When MoW4C5 in P-6m2, No. 187 is calculated with r2SCAN-L, the E_f is -0.21 eV per atom.

We ran PBEsol on Zn2YSi2 in P4/mmm and found that its DOS within ~0.4 eV of EF is 0.332 states/eV per atom and its max. Γ phonon freq. (computed cell) is 469.1 cm-1.

We ran MS0 on In2Au2S3Se in C2, No. 5 and found that its conduction-band effective mass is 0.52 mₑ.

When GaAl2MoSc2 in C2/m, No. 12 is calculated with HSE06, the DOS within ~0.2 eV of EF is 0.520 states/eV per atom.

When Ga5P4As in I-4m2, No. 119 is calculated with mTASK, the calculated smallest direct gap is 2.404 eV. In the lab, GaP0.8As0.2 (alloy, F-43m) shows a smallest direct gap of 2.44 eV (polycrystal, 1e+17 carriers per cm³, 300 K, electroreflectance).

When Hf6N2O in P-31m, No. 162 (at 2.5 GPa) is calculated with PBEsol, the lowest ω_opt(Γ) (< 0 if imaginary) is 99.89 cm-1.

When Cu6BSn2 in Fm-3m, No. 225 is calculated with r2SCAN+rVV10, the V/N is 13.5 Å^3/atom.

When Al2SrS4 in I422, No. 97 (+0.8% biaxial strain in the (110) plane) is calculated with r²SCAN, the lowest ω_opt(Γ) (< 0 if imaginary) is 63.13 cm-1, the average high-frequency dielectric constant is 4.208 and the directionally averaged long-wavelength refractive index is 2.051.

We ran M11 on AlCdGeN3 in P2_1, No. 4 and found that its calculated energy band gap is 8.33 eV.

When ZrTi2VGe2 in P4mm is calculated with PBEsol, the in-plane ρλ product is 10.16 10⁻¹⁶ Ω m², the out-of-plane (c-axis) ρλ product is 20.69 10⁻¹⁶ Ω m² and the Poisson's ratio from the Hill-averaged bulk and shear moduli is 0.335.

When VTi2Ge2Si4 in C222, No. 21 is calculated with PBEsol (remark: without LO-TO splitting), the ω_max(Γ) is 391 cm-1.

We ran N12-SX on PbGeO4 in Pnc2, No. 30 (on the lattice of SnGeO4) and found that its calculated energy band gap is 2.58 eV.